First-principles data

With rev-vdW-DF2, we obtain for an AbA BcB-stacked WS2 bilayer at 0° twist (+4% in-plane biaxial strain, sites labeled bottom to top, uppercase for anions and lowercase for cations) (remark: not checked against measurements) a valence band maximum with respect to the top-surface vacuum level of -5.375 eV and an E_CBM w.r.t. the vacuum above the top surface of -4.797 eV.
With DFT (PBEsol), we obtain for monolayer SnSe (SnS type) (-2% uniaxial zigzag strain, no in-plane Poisson relaxation, optimization started from the polar phase) (remark: not checked against measurements; it has no polar well) a valence band maximum with respect to the top-surface vacuum level of -3.978 eV and an E_CBM w.r.t. the vacuum above the top surface of -3.544 eV.